DFT results

Crystal	Space group	Case	Theory	Theoretical band gap E_g [eV]
HfZrO	P3m1	+2.4% shear strain between [0001] and [1-100]	OFR2	0.0
Pt3Ti2	#12	-	r2SCAN meta-GGA	0.0
Ge6SiC	#160	-0.5% uniaxial strain parallel to [0001]	r2SCAN meta-GGA	0.0
In3P2As	Pmm2	-	r2SCAN50	3.2
GeAs2Te4	R-3m	-	HSE06 hybrid DFT	0.5
PdCo3Ni2	#187	-	optB88-vdW	0.0
ZnCuAgSiSe4	#82	-0.5% (100) biaxial strain	PBEsol+U	0.5
Al3In2N4Sb	#160	-	HSE06 hybrid DFT	0.0
InTlSeCl6	#82	-0.8% uniaxial strain parallel to [001]	GW (G0W0@r2SCAN)	3.7
SnGdC	#129	lattice parameters set to GdSnO values	MS-PBEl	0.0
In5ZnRh4La2	#65	-	SG4	0.0
CdGeBr4	#12	-	DFT-LDA	2.2
Sc3VP4	P3m1	-	HSE06 hybrid DFT	0.0
AlRu2Mn	#166	-	DFT (PBEsol)	0.0
Rb2SeBr4	#139	+1% (110) biaxial strain	r2SCAN meta-GGA	2.1
Zn2Be2TeSe3	#5	-	HSE06 hybrid DFT	2.9